Computed values

Measurements on TiS2 (1T, P-3m1) find a band gap of 0.17 eV. According to HSE06+D3, hexagonal TiS2 (P6_3mc) has a computed band gap of 0.7 eV. At the DFT (LDA) level, monoclinic ordered Ga0.125Al0.875P0.375As0.625 (Pm) shows a computed widest gap near the Fermi level of 1.297 eV and a computed gap between filled and empty levels of 1.297 eV. At the hybrid DFT (HSE06) level, monoclinic Au4Cu3In (C2/m) shows a density of states within about 0.4 eV of the Fermi level of 0.238 states/eV per atom. At the DFT (PBEsol) level, a Hf-on-Sr substitution (Hf_Sr) in tetragonal SrCa2Cu2 (P4/mbm) (1-in-6 replacement) shows a density of states within about 0.4 eV of the Fermi level of 0.718 states/eV per atom. At the DSH level, a neutral native Mg interstitial (Mg_i) in hexagonal MgZn2S3 (P6_3mc) (36-atom host supercell) (remark: doubtful) shows a computed widest gap near the Fermi level of 2.005 eV. At the DFT (PBEsol) level, a Ca-on-La substitution (Ca_La) (8-fold site) in tetragonal SrMg4La5 (P4/mmm) (1-in-20 replacement) shows a substitution energy of 0.1 eV. According to DFT (r2SCAN), the neutral H interstitial (H_i) in tetragonal Nb2Pt9Au (P4/mmm) (24-atom host supercell) has a largest shift of a host atom of 0.112 Å. According to LAK, an Au-on-Cd substitution (Au_Cd) (site 1 of 3) in trigonal ordered Mg0.25Cd0.75S (P3m1) (1-in-12 replacement) (remark: doubtful: the moment doesn't fit the electron count, so bands are partly filled on this k-mesh) has a net spin moment of the cell of 0.778 μB and a largest spin moment on one atom of 0.240 μB. According to r²SCAN+rVV10, Fe substituting for Ni in Nb3Ni (Pm-3n) (1 in 8) has a substitution energy of 0.7 eV. According to DFT (PBEsol), a Sb-on-S substitution (Sb_S) in tetragonal ordered BeS0.5Se0.5 (I-42d) (1-in-8 replacement) has a computed widest gap near the Fermi level of 1.048 eV and a computed gap between filled and empty levels of 0.000 eV. At the BEEF-vdW level, Cd substituting for Pd (site 1 of 2) in MgPd2Cu (I4/mmm) (1 in 16) (remark: doubtful: it includes the strain energy of another functional's geometry) shows a substitution energy of 0.9 eV. At the rVV10 level, an isolated sheet of monoclinic ordered Hf0.2Zr0.8Se2 (C2/m) (number of layers: 2) shows an electron affinity of 5.3 eV. According to MACE-MPA-0 (machine-learned potential), monoclinic LaY4As5 (C2/m) has a volume of 26 Å³/atom. According to MS-B86bl, a (100)-oriented surface of tetragonal ZrGa2Al (I-4m2) (7.7 Å thick film) has a density of states within about 0.2 eV of the Fermi level of 0.532 states/eV per atom. At the DFT (r2SCAN) level, a neutral native Ru interstitial (Ru_i) in monoclinic Ru5Al6 (C2/m) (33-atom host supercell) shows a largest shift of a host atom of 0.045 Å. According to DFT (PBEsol), a neutral W-on-Mo antisite (site 1 of 4) in W3Mo5 (P4mm) (32-atom cell) has a density of states within about 0.4 eV of the Fermi level of 0.604 states/eV per atom. At the r²SCAN-L level, the neutral Ar interstitial (Ar_i) in tetragonal Sc2FeAl4Si2 (I4/mmm) (36-atom host supercell) shows a density of states within about 0.4 eV of the Fermi level of 0.412 states/eV per atom. At the r²SCAN+D3(BJ)-ATM level, rhombohedral BeZn3S2Se2 (R3m) shows a volume of 20 Å³/atom. At the DFT (r2SCAN) level, a neutral Mg vacancy defect (Va_Mg) in monoclinic MgVSiO5 (Cc) (32-atom host supercell) shows a mean outward shift of the defect site's first shell of neighbours of 0.175 Å and a largest shift of a host atom of 0.308 Å. According to hybrid DFT (HSE06), a neutral Sr vacancy in SrCaSSe (R3m) (28-atom cell) has a computed widest gap near the Fermi level of 2.957 eV, a computed gap between filled and empty levels of 0.073 eV, a net spin moment of the cell of 2 μB and a largest spin moment on one atom of 0.422 μB. At the PBEsol+DMFT level, a Zn-on-Co substitution (Zn_Co) (site 2 of 3) in hexagonal NbMoCo4 (P-6m2) (1-in-24 replacement) shows a largest lasting moment of a d shell in the paramagnet of 0.442 μB and a largest instantaneous moment of a d shell of 1.822 μB. At the PBEsol+DMFT level, a (001)-oriented surface of orthorhombic CrSi2 (Fddd) (10.5 Å thick film) shows a largest lasting moment of a d shell in the paramagnet of 1.535 μB and a largest instantaneous moment of a d shell of 2.385 μB. According to SevenNet-l3i5 (machine-learned potential), a Br-on-Se substitution (Br_Se) (site 4 of 4) in trigonal ordered PtS0.2Se0.8Te (P3m1) (1-in-12 replacement) (remark: doubtful: it includes the strain energy of another functional's geometry) has a substitution energy of 0.1 eV. At the DFT (r2SCAN) level, the (110) surface of YScPd2 (P4/mmm) (9.5 Å film) shows a work function of 3.3 eV. At the DFT (PBEsol) level, a neutral O vacancy defect (Vac_O) in cubic Sc6In2O (Fm-3m) (36-atom supercell, elemental reference states) shows a defect formation energy of 6.4 eV. At the HISS level, tetragonal CaAuBi2 (P4/nmm) shows a computed band gap of 0.0 eV. According to hybrid DFT (HSE06), the (100) surface of KGdTe4 (P4/nbm) (13.5 Å film) has a computed band gap of 1.4 eV. According to DFT (r2SCAN), a neutral Ta-on-Mo antisite (site 1 of 7) in Ta2Mo13 (P-1) (30-atom cell) has a mean outward shift of the defect site's first shell of neighbours of 0.022 Å and a largest shift of a host atom of 0.024 Å. At the PET-OMat-S (machine-learned potential) level, a neutral Cu vacancy defect (Vac_Cu) (site 5 of 6) in monoclinic ordered Mg0.75Zn0.25Cu2 (Cm) (36-atom supercell, elemental reference states) shows a defect formation energy of 0.9 eV. At the DFT (LDA) level, a (101)-oriented surface of tetragonal Y5PtAu4 (P4/mmm) (10.4 Å thick film) (remark: doubtful: it includes the strain energy of another functional's geometry) shows a surface energy of 1.7 J/m2. At the EV93 level, a neutral native Ir interstitial (Ir_i) in cubic Fr3IrF6 (Fm-3m) (30-atom host supercell) (remark: doubtful: differences from other cells or methods may come from unequal k-meshes, smearings or other settings) shows a largest spin moment on one atom of 0.924 μB. At the hybrid DFT (HSE06) level, a neutral Ta vacancy defect (Va_Ta) in monoclinic Ta2WV3C6 (C2/m) (24-atom supercell, elemental reference states) (remark: doubtful: it includes the strain energy of another functional's geometry) shows a defect formation energy of 4.3 eV.